Simulation summary

ordered ZnTe0.5Se0.5 in Cm, +2.4% biaxial strain in the (001) plane
functional: r²SCAN
energy relative to the unstrained cell: 3.209 meV/atom
mean in-plane stress, positive in tension: 0.693 GPa

Hg3SeTe2 in I-4m2, -2.25% uniaxial strain along [100]
functional: Stillinger-Weber (force field)
energy relative to the unstrained cell: 2.179 meV/atom
uniaxial stress, positive in tension: -0.949 GPa

Mg4SnSe2Te3 in R3m, -1% biaxial strain in the (0001) plane
functional: PET-OMat-S (machine-learned potential)
energy relative to the unstrained cell: 1.464 meV/atom
mean in-plane stress, positive in tension: -0.952 GPa

VCrPt4 in Pmmm, -3% uniaxial strain along [010]
functional: SevenNet-l3i5 (machine-learned potential)
energy relative to the unstrained cell: 2.156 meV/atom
uniaxial stress, positive in tension: -1.348 GPa

rock-salt GaN, -2% biaxial strain in the (111) plane
functional: PET-OMat-S+D3(BJ) (machine-learned potential)
energy relative to the unstrained cell: 13.26 meV/atom
mean in-plane stress, positive in tension: -11.44 GPa

ordered Ta0.5Nb0.5Co3 in Fm-3m, +3% biaxial strain in the (110) plane
functional: PET-OMat-S (machine-learned potential)
energy relative to the unstrained cell: 26.75 meV/atom
mean in-plane stress, positive in tension: 11.34 GPa

Sr2PtH4 in I4/mmm, +2% biaxial strain in the (001) plane
functional: SevenNet-l3i5 (machine-learned potential)
energy relative to the unstrained cell: 3.106 meV/atom
mean in-plane stress, positive in tension: 1.597 GPa

CdBe4S2Se3 in Imm2, +1.5% uniaxial strain along [010]
functional: SCAN+rVV10
energy relative to the unstrained cell: 1.544 meV/atom
uniaxial stress, positive in tension: 1.726 GPa

MgAg2TiSe4 in I-4, +0.75% shear strain between [110] and [001]
functional: PBEsol
energy relative to the unstrained cell: 0.050 meV/atom
shear stress: 0.085 GPa

Tl2Ga2Se3Te in R3m, +0.8% biaxial strain in the (0001) plane
functional: PET-OMat-S+D3(BJ) (machine-learned potential)
energy relative to the unstrained cell: 0.820 meV/atom
mean in-plane stress, positive in tension: 0.576 GPa

beta-GaS in P63/mmc, -1.5% uniaxial strain along [0001]
functional: r2SCAN+D3(BJ)
energy relative to the unstrained cell: 0.627 meV/atom
uniaxial stress, positive in tension: -0.420 GPa

AgLi2LaP2 in P-3m1, +3% uniaxial strain along [0001]
functional: PET-MAD-S 1.6 (machine-learned potential)
energy relative to the unstrained cell: 5.241 meV/atom
uniaxial stress, positive in tension: 3.058 GPa

Zn2SnGeP4 in I-4, +3.6% shear strain between [100] and [001]
functional: r²SCAN
energy relative to the unstrained cell: 5.415 meV/atom
shear stress: 2.270 GPa

Ir2SnPb3 in Pn-3m, +3% shear strain between [001] and [110]
functional: PET-OMAD-S+D3(BJ) (machine-learned potential)
energy relative to the unstrained cell: 1.193 meV/atom
shear stress: 0.574 GPa

Ba2ZrTiO6 in Fm-3m, -0.75% uniaxial strain along [111]
functional: TM
energy relative to the unstrained cell: 0.700 meV/atom
uniaxial stress, positive in tension: -1.928 GPa

LiZnPO4 in I-4, +1% uniaxial strain along [100], other dimensions held
functional: MACE-MPA-0 (machine-learned potential)
energy relative to the unstrained cell: 0.368 meV/atom
uniaxial stress, positive in tension: 0.948 GPa